Calculated properties

TaN(100) (cubic, clean, distorted), Ga atom (bonded to 3 C, and to N of the surface) of intact adsorbed GaEt3, θ = 0.65 nm⁻² | r²SCAN+rVV10 (remark: the thin slab distorts; the surface is metastable, as it has a lower form) | min. Ga-C bond distance: 1.98 Å | maximum Ga–C bond length: 2.08 Å | interatomic distance of the Ga-N bond (adsorbate to substrate): 2.01 Å | height above the topmost non-hydrogen atom of the adsorbate-free surface: 2.1 Å
single Ta adatom on 1.5% biaxially tensile-strained Al(111) | transition-state theory on PBEsol with r²SCAN+rVV10's prefactor (remark: not checked against measurements; the adatom is metastable, as it's lower once it enters or rearranges the surface; the prefactor is assumed, and may be tenfold off; only a scale, as the barrier is under 3 kT) | exchange rate per path with a surface atom at 250 °C: 1.7e+11 s⁻¹ | exchange rate per path with a surface atom at 400 °C: 3e+11 s⁻¹